First-principles data

| formula | method | remark | result |
|---|---|---|---|
| ring ligand loss from adsorbed Ni(cyclo[CCHCHCHCH])(CH₂CHCH₂) to give Ni(CH₂CHCH₂)* and cyclo[CCHCHCHCH]* on the Al termination of Ni₂Al₃(101̄1) | harmonic transition-state theory on r2SCAN+rVV10//rev-vdW-DF2 | the same calculation in rev-vdW-DF2 missed its lab check on barriers; an adsorbate's ring lies on the surface, and has nearly left its metal | log10 of the forward rate constant in s⁻¹ (200 °C) 7.8; log10 of the forward rate constant in s⁻¹ (300 °C) 8.7; log10 of the forward rate constant in s⁻¹ (400 °C) 9.3 |
| CH₂C(O)CHC(CH₂)O* + O* → CH₂C(O)CHC(CH)O* + OH* on Rh(100) | harmonic transition-state theory on optB88-vdW//rev-vdW-DF2 | the same calculation in rev-vdW-DF2 missed its lab check on barriers | log10 of the forward rate constant in s⁻¹ (200 °C, per site at unit coverages) 0.2; log10 of the forward rate constant in s⁻¹ (300 °C, per site at unit coverages) 2.3; log10 of the forward rate constant in s⁻¹ (400 °C, per site at unit coverages) 3.9; log10 of the backward rate constant in s⁻¹ (300 °C, per site at unit coverages) 4.5 |